Calculated properties

m-HfO2, Ca–Li complex (Ca_Hf–Li_i)
functional: HSE
remark: the host may rearrange around Ca_Hf–Li_i(+1); the host may rearrange around Ca_Hf(0)
binding energy (positive if they attract) (Fermi level at the host's own trapped hole's level): 0.16 eV

monoclinic O2Zr, Ga–Ge complex (Ga_Zr–Ge_Zr)
functional: PBE0
remark: the host may rearrange around Ga_Zr–Ge_Zr(+1)
binding energy (positive if they attract) (Ga_Zr(0) + Ge_Zr(+1) → Ga_Zr–Ge_Zr(+1)): 0.55 eV